Computed values

LaLiNaScTe4 (P2/m); r²SCAN+rVV10 (remark: doubtful: it includes the strain energy of another functional's geometry); mixing energy relative to Li2LaScTe4 and Na2LaScTe4 in the P2/m structure: -9.557 meV atom⁻¹